Calculated properties

When the band of the O-H stretch of weakly hydrogen-bonded OH bonded to Si (2 modes per cell) at the reacting site after the step O-H* + Si(nPr)(OMe)3 → O-Si(nPr)(OMe)2* + MeOH on α-cristobalite SiO2(101) with 4.9 single silanols per nm² (1.6 nm² cell) is calculated with DFT-PBEsol (remark: not checked against measurements; the product may have lower forms), the infrared intensity I⊥ (per cell, field perpendicular to the surface plane) is 6.3 km/mol.
When the band of the rock of PH2 bonded to Si (one mode per cell) at the reacting site after the step PH3(g) → PH2* + H* (at two bonded surface atoms (bare Si and bare Si)) on Si(110) covered with hydrogen except at the reacting site (A_cell = 1.3 nm²) is calculated with rev-vdW-DF2 (remark: not checked against measurements; the product may have lower forms), the infrared intensity I⊥ (per cell, field perpendicular to the surface plane) is 0.0 km/mol.